DFT results

barium manganese fluoride (BaMnF₄) [Cmc2₁] by revPBE+D3 => isotropic shear modulus 19.7 GPa, polycrystalline Young's modulus E 52.2 GPa, effective isotropic Poisson ratio 0.325, elastic stiffness coefficient c11 113 GPa, elastic stiffness coefficient c12 34.1 GPa, elastic stiffness coefficient c13 50.7 GPa
Bi2ZnB2O7 [Pba2] by PBE+D3 => isotropic shear modulus 46.2 GPa, polycrystalline Young's modulus E 120 GPa, effective isotropic Poisson ratio 0.302, elastic stiffness coefficient c11 167 GPa, elastic stiffness coefficient c12 67.0 GPa, elastic stiffness coefficient c13 68.6 GPa